DFT results

formula & symmetry & case & theory & remark & result \\
\hline
monoclinic ZrO2 & P21/c & Ge on Zr's site next to N on O's site, charge +3, on the O site with 3 Zr at 2.05 to 2.16 Å, atom: Zr with 6 O at 2.03 to 2.25 Å and 1 N at 2.50 Å, 2.3 Å from the defect & r²SCAN ΔSCF & such values missed their lab check, which had only other elements & Zr 3d core-level shift (CLS) referenced to the ideal bulk crystal 0.56 eV; initial-state contribution to the Zr 3d core-level shift relative to the perfect crystal 0.63 eV; screening contribution to the Zr 3d binding-energy shift with respect to the pristine crystal -0.07 eV \\
a-ZrO$_2$/a-Al$_2$O$_3$ stack & - & Zr atom (bonded to 6 O at 1.94 to 2.49 Å; 2.6 Å from the defect's centre; 0.5 Å into the amorphous ZrO2 from the interface) at an O vacancy (charge +2; 2.0 Å into the amorphous Al2O3 from the interface) in a stack & PBEsol ΔSCF on HSE06 geometries & atoms' shifts narrowly missed their lab check; one small model of the interface; includes a wider rearrangement of the stack & ΔBE (Zr 3d, same atom, with defect minus without) 0.39 eV; initial-state Zr 3d binding energy shift relative to the same atom in the defect-free structure 0.39 eV; final-state component of the Zr 3d CLS vs. the same atom in the defect-free cell 0.00 eV \\
metal-insulator-metal stack (amorphous ZrO$_2$, TiN(001) electrodes, O excess of 5.2 atoms/nm²) & - & Zr atom (bonded to 5 O at 2.05 to 2.18 Å and 1 N at 2.72 Å; 2.4 Å from the defect's centre; 2.7 Å into the amorphous ZrO2 from the electrode's outer plane) at an O vacancy (1.9 Å into the amorphous ZrO2 from the electrode's outer plane) in a stack & r²SCAN ΔSCF & atoms' shifts narrowly missed their lab check; one small model of the interface; a lower structure may be missing; a final state screened by an electron from the metal, up to 1 eV under the poorly screened one & ΔBE (Zr 3d, same atom, with defect minus without) -0.46 eV \\
o-Hf$_{0.5}$Zr$_{0.5}$O$_2$(100) on a-SiO$_2$ & - & Zr atom (bonded to 6 O at 2.02 to 2.52 Å and 1 F at 2.12 Å; bonded to the added F; 1.4 Å into the orthorhombic Hf0.5Zr0.5O2 from the interface) at an O vacancy with added F (charge +1; 0.4 Å into the orthorhombic Hf0.5Zr0.5O2 from the interface) in a stack & PBEsol ΔSCF on HSE06 geometries & atoms' shifts narrowly missed their lab check; one small model of the interface; the alloy is an ordered stand-in & ΔE$_B$(Zr 3d) relative to the mean defect-free o-Hf$_{0.5}$Zr$_{0.5}$O$_2$ line 0.68 eV; initial-state component of the Zr 3d BE shift with respect to the mean line in undefected orthorhombic Hf$_{0.5}$Zr$_{0.5}$O$_2$ 0.57 eV; final-state term of ΔE$_B$(Zr 3d) relative to the mean E$_B$ inside defect-free orthorhombic Hf$_{0.5}$Zr$_{0.5}$O$_2$ 0.11 eV \\